Computed values

compound  symmetry  case  method  formation energy per atom [eV atom⁻¹]  measured
In2 Lu1  Cmmm  -  r2SCAN+rVV10  -0.49  -
La2 Se4 Sr1  I-42d  -  r2SCAN+rVV10  -2.38  -
BaCaNi  P21/m  -  r2SCAN+rVV10  0.01  -
Hf3 In2 Tc1  P4/mmm  -  r2SCAN meta-GGA  -0.35  -
Se4 Ta1 Tl3  I-43m  -  r2SCAN+rVV10  -0.68  -
Zn12HfGe5O24  P1  -  r2SCANh  -1.88  -
Hf1 La1 Pt1  P4/nmm  -  r2SCAN meta-GGA  -0.93  -
O1 Zr2  P42/mnm  no spin  r2SCAN meta-GGA  -1.93  -
Ge1 Ir1 Y2  Amm2  -  r2SCAN meta-GGA  -0.94  -
Dy4CrGa12  Im-3m  -  r2SCAN meta-GGA  -0.56  -
Hf3 Te1  P4/nmm  -  r2SCAN+rVV10  -0.39  -
B19 MoRh  -  -  r2SCAN meta-GGA  -0.19  -
Ca2 Mg2 P3  C2/m  -  r2SCAN+rVV10  -1.14  -
ferrielectric CuInP2S6  -  -  r2SCAN+rVV10  -0.45  -
As1 In4 Se3  I4/mmm  -  r2SCAN+rVV10  -0.50  -
Al1 Ca2 Pt4 Si3  C222  no spin  r2SCAN meta-GGA  -1.05  -
MnZr3Se8  R-3m  -  r2SCAN+rVV10  -1.29  -
Bi5 Cu4 S10  C2/m  -  r2SCAN meta-GGA  -0.36  -
Hf2 Ni4 Si4 Zr1  Immm  -  r2SCAN meta-GGA  -0.90  -
Ca2MgGe2O7  P-421m  -  r2SCAN meta-GGA  -2.57  -
δ-TaN  Fm-3m  -  r2SCAN meta-GGA  -0.96  TaN (hexagonal): formation enthalpy -251 kJ/mol (298 K)
Ti1 Zn1  Fd-3m  -  r2SCAN meta-GGA  -0.17  -
ThCu4Zn2  I4/mmm  -  r2SCAN meta-GGA  -0.22  -
Li18PtTa17O36  P3m1  -  r2SCAN meta-GGA  -2.51  -
Ba2 O5 Sc2  Ima2  -  HSE06 hybrid DFT  -3.25  -
Br1 Cu1 Gd1  P-3m1  -  r2SCAN+rVV10  -1.06  -
Mg3 Nb2 O8  C2/c  -  r2SCAN meta-GGA  -2.97  -
Cu2ZnSiSe2S2  C2  -  r2SCAN+rVV10  -0.57  -
Ga1 La1 Si1  I41md  -  r2SCAN+rVV10  -0.83  -
ordered Hf0.5Zr0.5N  R-3m  -  revTPSS  -1.86  -
Pd2 Sn3  P63/mmc  -  r2SCAN meta-GGA  -0.40  -
As1 In1 Te3  P21/c  -  HSE06 hybrid DFT  -0.09  -